| formula | symmetry | method | ΔH$_{f}$ [eV per atom] |
|---|---|---|---|
| Rb$_{2}$CaHf$_{3}$O$_{8}$ | R-3m | r²SCAN | -3.2 |
| TiWSb$_{2}$O$_{8}$ | P1 | r2SCAN+rVV10 | -2.2 |
| Cs2ZrSCl4 | P4mm | r²SCAN | -2.2 |
| Na$_{3}$Ba$_{5}$Ir | I4mm | PBEsol | -0.1 |
| Li$_{4}$CdN$_{2}$ | Immm | r²SCAN | -0.3 |
| ThBi | Pm-3m | r²SCAN | -0.7 |
| Pd3Ti2Te4 | Cm | PBEsol | -0.6 |
| TlPt$_{2}$Se$_{3}$ | P-3m1 | r2SCAN+rVV10 | -0.5 |